Simulation summary

## C (Fd3̄m, no. 227), tin–vacancy pair (Sn_C–Vac_C), charge -1, spin 1/2, about C2h symmetry, nucleus: C with 3 C at 1.51 to 1.52 Å and 1 Sn at 2.09 Å, with the most spin, mean of 4 alike
PBEsol on HSE06 geometries results
remark: not a gapped ground state in this method
A_iso(¹³C): 41.8 MHz
anisotropic ¹³C HFC A_aniso (A∥ = A_iso + 2A_aniso): 16.4 MHz
Voronoi spin population of the atom: 0.140 electrons

## 4H-SiC, arsenic-beryllium pair (As_Si–Be_Si), 4H polytype, charge 0, spin 1/2, on the hexagonal site of Si and the quasi-cubic site of Si, about C1 symmetry, nucleus: C with 4 Si at 1.89 to 1.90 Å, 2.96 Å from the atom with the most spin
r2SCAN on HSE06 geometries results
remark: in a test radical the isotropic part was over 25% off the all-electron value
A_iso(¹³C): 16.3 MHz
anisotropic ¹³C HFC A_aniso (A∥ = A_iso + 2A_aniso): 7.27 MHz